Computed values

the transition state of the gas-phase protolysis Hf(N(CH3)2)4 + (CH3)2NNH2 → Hf(CH3N(CH3)NH)(N(CH3)2)3 + HN(CH3)2 (singlet path) was studied in ωB97X-D3(BJ), where its interatomic distance R(H-N) of the incipient bond equals 1.35 angstrom and its MBO of the forming H–N bond equals 0.39.